Computed values

Calculations on MnCu4S5 (I-4, no. 82) with BEEF-vdW yield a N(E) within ~0.2 eV of EF of 0.490 states/eV per atom, a spin polarisation of the electronic states near the Fermi level of 32.93 % and a maximum spin magnetic moment on a single atom of 1.829 μ_B.
With rVV10, we obtain for PtV2S6 (C2/m, no. 12) (under uniaxial strain of -1% in the [010] direction) a N(E) within ~0.2 eV of EF of 0.191 states/eV per atom, an E_strain of 0.797 meV/atom and a uniaxial stress (+ tensile, − compressive) of -1.481 GPa.
Calculations on HfPdHg2 (P4/mmm, no. 123) with TPSS yield a N(E) within ~0.2 eV of EF of 0.807 states/eV per atom.
With TM, we obtain for CaIrFeP2 (I-4m2, no. 119) a N(E) within ~0.2 eV of EF of 0.355 states/eV per atom.